{"compound": "amorphous SiO2 with 4.1 OH per nm²", "system": "band of the symmetric C-H stretch of CH3 bonded to C (one mode per cell) at the reacting site before the step O-H* + O-Ru(EtCp)* → (O)2Ru* + EtCpH (earlier: Ru(EtCp)(dmpd) binds at O-H and loses dmpd as Hdmpd; dmpd = 2,4-dimethylpentadienyl), 1.5 nm² cell", "method": "rev-vdW-DF2", "remark": "one small patch, and a learned potential made the glass", "d_avg of the bonds involved in the stretching mode [Å]": 1.103}